DFT results

With r²SCAN, we obtain for ScBaKF₆ [P-31c, #163] a NN Sc–F separation of 2.03 angstrom, a NN K–F separation of 2.60 angstrom and a NN Ba–F separation of 2.62 angstrom.
With r²SCAN, we obtain for In₅AuCa₆ [Cmmm, #65] a NN Ca–Au separation of 3.18 angstrom and a NN Ca–In separation of 3.22 angstrom.
With r²SCAN+rVV10, we obtain for PuSr₂S₄ [Pbam, #55] a NN Pu–S separation of 2.63 angstrom and a NN Sr–S separation of 2.96 angstrom.
With r²SCAN, we obtain for PuCoTlS₃ [P2₁/m, #11] a NN Co–S separation of 2.28 angstrom, a NN Pu–S separation of 2.72 angstrom and a NN Tl–S separation of 3.19 angstrom.
Calculations on Al₃AuCe [I4mm, #107] with r²SCAN yield a NN Au–Al separation of 2.49 angstrom and a NN Ce–Al separation of 3.20 angstrom.
Calculations on AgTl₅I₄Br₂ [Amm2, #38] with r²SCAN+rVV10 yield a NN Ag–I separation of 2.83 angstrom and a NN Tl–Br separation of 3.20 angstrom.
With r²SCAN, we obtain for SnZnMg₁₄ [Amm2, #38] a NN Mg–Zn separation of 3.06 angstrom, a NN Mg–Sn separation of 3.08 angstrom and a shortest Mg–Mg distance of 3.09 angstrom.
Calculations on AuPtPd₆ [P4/mmm, #123] with r²SCAN yield a shortest Pd–Pd distance of 2.76 angstrom, a NN Pd–Pt separation of 2.76 angstrom and a NN Pd–Au separation of 2.79 angstrom.